DFT results

With GGA-PBE, we obtain for PbVSe3 (P63/mmc) a mass density of 7.021 g/cm3, a mean NN distance of 2.683 Å, a lattice parameter a of 6.930 Å, a cell length c of 5.631 Å and an average distance from Pb to its 12 nearest neighbors of 3.441 Å.
Calculations on a sheet of W2MoS4Se2 with revTPSS yield an average electron effective mass of 0.45 m_e.
With GGA-PBEsol, we obtain for KLaIrO$_{4}$ (No. 107) (remark: doubtful) a N(E) within ~0.4 eV of E$_{F}$ of 0.438 states/eV per atom.
With r2SCAN+D3(BJ), we obtain for a 2D form of Hf$_{3}$S$_{5}$Se (No. 146) (2-layer stack) an average electron effective mass of 0.45 m_e.
Calculations on Li$_{2}$MnO$_{2}$F (010) (No. 9) (film thickness 4.4 Å) with LDA+U yield a maximum atom-resolved spin moment of 3.752 Bohr magnetons.
Calculations on the (100) surface of YSc4N5 (C2/m) (9.3 Å film) with GGA-PBE yield a conduction band minimum below the vacuum level of 3.17 eV.
Calculations on Ni$_{2}$GeSi (No. 25) with PET-OMat-S (machine-learned potential) yield a volume of 12.4 Å^3/atom.
With revTPSS, we obtain for N on the S site (site 1 of 4) in TaMo$_{3}$S$_{8}$ (No. 187) (doped with 12.5% nitrogen) a N(E) within ~0.4 eV of E$_{F}$ of 0.071 states/eV per atom.
Calculations on a neutral interstitial O atom in HfZrMo$_{2}$Si$_{2}$ (No. 26) (24 atoms/cell) with rev-vdW-DF2+U yield a N(E) within ~0.4 eV of E$_{F}$ of 0.418 states/eV per atom.
Calculations on Ti$_{2}$GeSi$_{3}$ (100) (No. 5) (film thickness 4.2 Å) with r²SCAN yield an electron work function of 4.27 eV.
Calculations on Fe$_{4}$Cu$_{2}$PtNi (No. 38) with GGA-PBEsol yield a total magnetic moment per atom of 1.45 μB/atom.
With PET-OMat-S (machine-learned potential), we obtain for SnGe$_{4}$C (No. 8) an enthalpy of formation of 0.44 eV per atom.